- Cs2 Pt3 Te4 (space group Fmmm, orthorhombic), V$_\text{Cs}^{0}$, 36-atom supercell, referenced to the pure elements: MACE-MPA-0 (machine-learned potential) defect formation energy 1.63 eV
- Mg1 Nb2 S4 (space group Pnnm, orthorhombic), H$_\text{i}^{0}$, 28-atom supercell, referenced to the pure elements: r2SCAN defect formation energy 1.13 eV